Crystal & Symmetry & System & Theory & Remark & Isotropic hf interaction constant a of ⁶⁹Ga [MHz] & b(⁶⁹Ga) (axial hf term, A∥ = a + 2b) [MHz] \\
\hline
GaAs & - & pair made of a boron-on-gallium substitution and hydrogen in an interstitial position (B$_\text{Ga}$–H$_\text{i}$), charge 0, spin 1/2, about C3v symmetry, nucleus: Ga with 4 As at 2.45 to 2.46 Å, 10.49 Å from the atom with the most spin, mean of 3 alike & PBEsol on HSE06 geometries & the isotropic part lacks core polarization & 10.1 & 0.20 \\
GaN & - & pair made of a zinc-on-gallium substitution and a zinc-on-gallium substitution (ZnGa–ZnGa), charge -1, spin 1/2, about Cs symmetry, nucleus: Ga with 4 N at 1.93 to 1.95 Å, 1.93 Å from the atom with the most spin & HSE06 & the isotropic part lacks core polarization & -84.5 & -1.70 \\
monoclinic Ga$_{2}$O$_{3}$ & - & pair made of a beryllium-on-gallium substitution and an indium-on-gallium substitution (BeGa–InGa), charge 0, spin 1/2, on the Ga site with 4 O at a mean 1.84 Å and the Ga site with 6 O at a mean 2.00 Å, about C1 symmetry, nucleus: Ga with 4 O at 1.83 to 1.87 Å, 3.15 Å from the atom with the most spin & PBEsol on HSE06 geometries & the isotropic part lacks core polarization & -17.9 & 0.43 \\
HfZrO$_{4}$ & #7 & pair made of a gallium-on-hafnium substitution and hydrogen in an interstitial position (Ga$_\text{Hf}$–H$_\text{i}$), polar orthorhombic phase, Hf and Zr in alternate (001) planes, charge -1, spin 1/2, about C1 symmetry, nucleus: Ga with 3 O at 1.87 to 1.99 Å and 1 H at 1.90 Å, part of the defect and with the most spin & r2SCAN on HSE06 geometries & this charge is never the stable one; the isotropic part lacks core polarization; in a test radical the isotropic part was over 25% off the all-electron value & 4595 & 77.1 \\
GaP & - & pair made of an oxygen-on-phosphorus substitution and hydrogen in an interstitial position (O$_\text{P}$–H$_\text{i}$), charge +1, spin 1/2, about Cs symmetry, nucleus: Ga with 4 P at 2.35 to 2.36 Å, 3.73 Å from the atom with the most spin, mean of 2 alike & HSE06 & this charge is never the stable one; the isotropic part lacks core polarization & 73.4 & 5.09 \\